r2SCAN meta-GGA predicts that Be5Ni8Mn2Ba2SiAs4 (I4/mmm, #139) (remark: the magnetic order is undecided) has a maximum local magnetic moment of 3.67 μ_B, a saturation magnetisation μ_0M_s of 0.06 T, a magnitude of the spin polarization at the Fermi level of 5 % and a lowest energy among non-FM spin configurations, referenced to FM of -505 meV per magnetic atom.